First-principles data

Within DFT-HSE06, a C vacancy with 3 N in place of 3 Si beside it near the interface of SiO2 on the polar faces of 4H-SiC (Si-face (0001) 4H-SiC under study at interface 1 with SiO2, defect depth 3.8 Å in the 4H-SiC) (remark: one site in one model; the defect moves or rebonds away from this site) is found to have a total spin magnetization in charge state -3 of 0.00 μB.